According to r2SCAN+rVV10, Cs2AgVS4 (Fddd) has a mean Bader atomic volume of cesium of 37.8 Å3, a mean Bader atomic volume of silver of 21.7 Å3, a mean Bader atomic volume of vanadium of 9.5 Å3 and a mean Bader atomic volume of sulfur of 33.7 Å3.